r2SCAN on HSE06 geometries run on baddeleyite-type HfO2, Ru_{i} center, charge +1, spin 1/2, about Ci symmetry, nucleus: Hf with 7 O at 2.04 to 2.24 Å, 7.03 Å from the atom with the most spin, mean of 2 alike (remark: hardly checked against measurements for such a metal; the isotropic part lacks core polarization) finished: isotropic hyperfine coupling constant of ¹⁷⁷Hf = 1.74 MHz, ¹⁷⁷Hf anisotropic hyperfine parameter b (A∥ = a + 2b) = 0.07 MHz